Simulation summary

| compound | symmetry | case | functional | remark | surface energy [J/m2] |
|---|---|---|---|---|---|
| Ba2NbO4 | #139 | (001) surface, 19.8 Å film | MACE-MPA-0 (machine-learned potential) | - | 0.31 |
| MgZrRh | P4/nmm | (100) surface, 13.0 Å film | PET-OMAD-S (machine-learned potential) | - | 1.78 |
| Fe2Ni7 | #162 | (0001) surface, 6.0 Å film | hybrid DFT (HSE06) | doubtful: it includes the strain energy of another functional's geometry | 1.56 |
| CaAl4 | I4/mmm | (100) surface, 8.6 Å film | MACE-MPA-0 (machine-learned potential) | - | 0.85 |
| Cu2NiO3 | #59 | (010) surface, 4.7 Å film | DFT (LDA) | not the ground state; doubtful: it includes the strain energy of another functional's geometry | 1.02 |
| CuAlSTe | #9 | (010) surface, 11.9 Å film | DFT-PBEsol | - | 0.41 |
| V5Cr4Zn | #123 | (110) surface, 8.2 Å film | hybrid DFT (HSE06) | doubtful: it includes the strain energy of another functional's geometry | 2.94 |
| Fe2Pd8Ag | #12 | (100) surface, 6.6 Å film | MACE-MPA-0 (machine-learned potential) | - | 1.75 |
| Nb3Ru4Cu | #139 | (100) surface, 4.4 Å film | DFT (r2SCAN) | - | 2.34 |
| SrAsH | P21/m | (110) surface, 12.6 Å film | r²SCAN+D3(BJ)+SOC | doubtful: it includes the strain energy of another functional's geometry | 0.48 |
| Cd3HgS3Se | Cm | (010) surface, 6.3 Å film | r²SCAN+D4 | doubtful: it includes the strain energy of another functional's geometry | 0.45 |
| IrAsTe | P21/c | (001) surface, 15.5 Å film | TM | doubtful: it includes the strain energy of another functional's geometry | 1.10 |